DFT results

HSE06 run on In vacancy near the Al2O3/cation-terminated In0.5Ga0.5As(001) interface, 9.3 Å into the In0.5Ga0.5As from interface 2, the lower cation-terminated (001) face of In0.5Ga0.5As against Al2O3, at a site bonded to 4 As (remark: one site in one model; the defect moves or rebonds away from this site) finished: total spin magnetisation in charge state +3 = 0.00 Bohr magnetons, smallest As-As interatomic distance across the vacant site (charge state +3) = 2.48 Å
HSE06 run on vacant oxygen site near the boundary between amorphous SiO2 and the (-201) face of β-phase Ga2O3, within a-SiO2, 3.1 Å beyond interface 2, first shell of 2 Si (remark: one site in one model; its rebonding leaves an atom further out short of a bond) finished: total spin magnetisation in charge state +2 = 0.00 Bohr magnetons, smallest Si-Si interatomic distance across the vacant site (charge state +2) = 4.91 Å
HSE06 run on interstitial C near the interface between nitrided SiO2 and the polar faces of 4H-SiC, 0.4 Å into the 4H-SiC from interface 1, the Si face, (0001), of 4H-SiC against nitrided SiO2, bonded to 4 Si at charge +2, bonded to 4 Si at charge -2 (remark: one site in one model; the defect moves or rebonds away from this site) finished: total spin magnetisation in charge state 0 = 2 Bohr magnetons, closest-neighbor bond length of the C atom, to Si, charge state 0 = 1.862 Å, IAO partial charge on C (charge state 0) = -1.06 e, max. Hirshfeld spin per atom (C, q = 0) = 0.86 Bohr magnetons
HSE06 run on substitutional B on the Si site near the Si3N4 surface covered with SiO2, distance to interface 2 = 0.8 Å, in a-SiO2, nearest neighbors 1 × N, 3 × O (remark: one site in one model) finished: total spin magnetisation in charge state 0 = 1 Bohr magnetons, closest-neighbor bond length of the B atom, to O, charge state 0 = 1.427 Å, IAO partial charge on B (charge state 0) = 0.61 e, max. Hirshfeld spin per atom (N, q = 0) = 0.61 Bohr magnetons
HSE06 run on interfacial N dangling bond backed by two Si and one Ga, with H added, in Si3N4 on the polar faces of Al0.25Ga0.75N, 1.3 Å into the a-Si3N4 layer from interface 1 with the (0001) metal face of Al0.25Ga0.75N (remark: one site in one model) finished: total spin magnetisation in charge state 0 = 0.00 Bohr magnetons
HSE06 run on Al at the Si site near the SiO2-on-Al0.25Ga0.75N polar-face interfaces, 1.3 Å inside the a-SiO2 layer, measured from interface 2 with the N-face (000-1) of Al0.25Ga0.75N, site bonded to 1 N atoms and 3 O atoms (remark: one site in one model) finished: total spin magnetisation in charge state 0 = 1 Bohr magnetons, closest-neighbor bond length of the Al atom, to O, charge state 0 = 1.777 Å, IAO partial charge on Al (charge state 0) = 1.31 e, max. Hirshfeld spin per atom (O, q = 0) = 0.79 Bohr magnetons
r²SCAN run on extra gallium atom in amorphous SiOₓ where x = 1.75, net charge +3, mean of per-cell minimum-energy sites (remark: the glass is a bond-switching model) finished: total spin moment M_tot = 0.0 Bohr magnetons
HSE06 run on N on O's site near the interface of amorphous HfO2 on amorphous InGaZn4O7, 0.7 Å into the amorphous HfO2 from interface 2, at a site bonded to 3 Hf (remark: one site in one model; its depth differs with its charge) finished: total spin magnetisation in charge state +5 = 0.00 Bohr magnetons, closest-neighbor bond length of the N atom, to O, charge state +5 = 1.224 Å, IAO partial charge on N (charge state +5) = 0.32 e
HSE06 run on interstitial-type Cl defect near the boundary of non-crystalline Al2O3 on non-crystalline InGaZnO4, a-InGaZnO4, distance to interface 1 = 0.9 Å, q = +1: bonds to 1 Ga + 1 Zn, q = -1: bonds to 1 Ga + 1 Zn (remark: one site in one model; the defect moves or rebonds away from this site) finished: total spin magnetisation in charge state +1 = 0.00 Bohr magnetons, closest-neighbor bond length of the Cl atom, to Ga, charge state +1 = 2.186 Å, IAO partial charge on Cl (charge state +1) = -0.22 e
HSE06 run on B on Si's site with added H near the interface of pseudomorphic Si0.75Ge0.25 on Si(001), 3.4 Å from interface 1 on the Si side (remark: one site in one model) finished: total spin magnetisation in charge state 0 = 0.00 Bohr magnetons
HSE06 run on Ga vacancy near the pseudomorphic Al0.5Ga0.5N/GaN(0001) interface, 1.6 Å into the GaN from interface 2 (N-face (000-1) GaN against Al0.5Ga0.5N), site bonded to 4 N (remark: one site in one model) finished: total spin magnetisation in charge state 0 = 3 Bohr magnetons, smallest N-N interatomic distance across the vacant site (charge state 0) = 3.42 Å, max. Hirshfeld spin per atom (N, q = 0) = 0.72 Bohr magnetons
HSE06-D3(BJ) on r²SCAN+rVV10 geometries run on single F atom on freestanding graphene with a pore formed by removing one C₆ ring and replacing the 6 edge atoms with O, at its landing site finished: net spin magnetic moment μs = 1 Bohr magnetons
HSE06 run on V_Ge center in the near-interface region of SiO2-on-Si0.75Ge0.25(110) with Si0.75Ge0.25 strained in plane to Si, 2.9 Å from interface 1 on the Si0.75Ge0.25 side, at a site with 1 Ge and 3 Si nearest neighbours (remark: one site in one model; the defect moves or rebonds away from this site) finished: total spin magnetisation in charge state +2 = 0.00 Bohr magnetons, smallest Si-Ge spacing across the vacancy for defect charge +2 = 2.46 Å
HSE06 run on arsenic vacancy (V_As) close to the interface of gallium-terminated GaAs(001) with HfO2, distance into GaAs from interface 1 of 4.7 Å, interface 1 being the upper (001) face of GaAs with cation termination, against HfO2, neighbours 4 Ga (remark: one site in one model) finished: total spin magnetisation in charge state +1 = 0.00 Bohr magnetons, smallest Ga-Ga interatomic distance across the vacant site (charge state +1) = 2.88 Å
HSE06 run on V_O + H near the interface of m-HfO2(001) on amorphous SiO2, 0.7 Å from interface 1, on the monoclinic HfO2 side (remark: one site in one model; its rebonding leaves an atom further out short of a bond) finished: total spin magnetisation in charge state 0 = 1 Bohr magnetons, closest-neighbor bond length of the H atom, to Hf, charge state 0 = 1.892 Å, IAO partial charge on H (charge state 0) = -0.31 e, max. Hirshfeld spin per atom (Si, q = 0) = 0.68 Bohr magnetons
HSE06-D3(BJ) on r²SCAN+rVV10 geometries run on one B atom on free-standing monolayer h-BN with a four-atom hole (one B and its three neighbours), at the transition state for passing through (remark: bonds of the sheet break open; changing places with one of the sheet's atoms may be far easier) finished: net spin magnetic moment μs = 1 Bohr magnetons, calculated electronic bandgap at the Gamma point (periodic sheet, 68 atoms) = 2.24 eV
HSE06 run on interstitial O near the interface of amorphous Al2O3 on amorphous InGa3Zn2O8, 0.2 Å into the amorphous InGa3Zn2O8 from interface 1, bonded to 1 O at charge +2, bonded to 2 Ga + 2 Zn at charge -2 (remark: one site in one model) finished: total spin magnetisation in charge state +2 = 2 Bohr magnetons, shortest bond length of the O atom, to O, charge state +2 = 1.195 Å, IAO partial charge on O (charge state +2) = 0.09 e, max. Hirshfeld spin per atom (O, q = +2) = 0.97 Bohr magnetons
HSE06 run on O vacancy with added N near the interface of orthorhombic Hf0.5Zr0.5O2(100) on amorphous Al2O3, in the amorphous Al2O3, 0.0 Å away from interface 1 (remark: one site in one model; its depth differs with its charge) finished: total spin magnetisation in charge state +5 = 0.00 Bohr magnetons, closest-neighbor bond length of the N atom, to O, charge state +5 = 1.210 Å, IAO partial charge on N (charge state +5) = 0.34 e
HSE06 run on interstitial O near the interface of HfO2/SiO2 on Si(001), 2.0 Å into the amorphous SiO2 from interface 2, the first interface of SiO2 with HfO2, bonded to 1 Hf + 1 Si at charge -2 (remark: one site in one model) finished: total spin magnetisation in charge state -2 = 0.00 Bohr magnetons, closest-neighbor bond length of the O atom, to Si, charge state -2 = 1.636 Å, IAO partial charge on O (charge state -2) = -0.89 e
HSE06 run on In on P's site near the interface of pseudomorphic In0.5Ga0.5As on InP(001), 2.1 Å into the InP from interface 1, at a site bonded to 4 In (remark: one site in one model) finished: total spin magnetisation in charge state +2 = 2 Bohr magnetons, shortest bond length of the In atom, to In, charge state +2 = 2.846 Å, IAO partial charge on In (charge state +2) = 0.09 e, max. Hirshfeld spin per atom (In, q = +2) = 0.55 Bohr magnetons
RPBE-D3(0) on r²SCAN+rVV10 geometries run on one Br atom on free-standing monolayer 1H-WSe2 with two Se vacancies, one in each face and as close as they can be, at the transition state for passing through (remark: bonds of the sheet break open; new bonds form within the sheet; an electronic state is unsure) finished: net spin magnetic moment μs = 1 Bohr magnetons
HSE06 run on an O vacancy with added H near the interface of amorphous HfO2 on amorphous InGaZnO4, 2.0 Å into the amorphous InGaZnO4 from interface 2 (remark: one site in one model; the passivant doesn't stay bonded at the defect; its depth differs with its charge) finished: total spin magnetisation in charge state +1 = 0.00 Bohr magnetons, closest-neighbor bond length of the H atom, to O, charge state +1 = 0.993 Å, IAO partial charge on H (charge state +1) = 0.37 e
HSE06 run on O_i near the interfaces of Hf0.5Zr0.5O2 with a SiO2 interlayer on Si(001), 1.9 Å into the amorphous Hf0.5Zr0.5O2 from interface 2, the first interface of SiO2 with Hf0.5Zr0.5O2, bonded to 2 Hf + 1 O at charge 0, bonded to 2 Hf + 1 Zr at charge -2 (remark: one site in one model) finished: total spin magnetisation in charge state -2 = 0.00 Bohr magnetons, closest-neighbor bond length of the O atom, to Hf, charge state -2 = 2.052 Å, IAO partial charge on O (charge state -2) = -0.80 e
HSE06 run on a Ge vacancy near the interface of SiO2 on Ge(001), 2.0 Å into the Ge from interface 1, at a site bonded to 4 Ge (remark: one site in one model) finished: total spin magnetisation in charge state 0 = 0.00 Bohr magnetons, smallest Ge-Ge interatomic distance across the vacant site (charge state 0) = 2.92 Å